Calculated properties

We ran DFT-LDA on v_{Sc}^{0} (site 3 of 3) in triclinic Sc5SbTe5 (space group P-1) (33-atom simulation cell, with respect to the elemental phases) (remark: doubtful: it includes the strain energy of another functional's geometry) and found that its ΔEf is 1.95 eV.
We ran HSE on In_{Sb}^{0} (next to 4 In) in monoclinic Ga3In3As2Sb4 (space group Cm) (36-atom simulation cell, with respect to the elemental phases) (remark: doubtful: it includes the strain energy of another functional's geometry) and found that its ΔEf is 1.79 eV.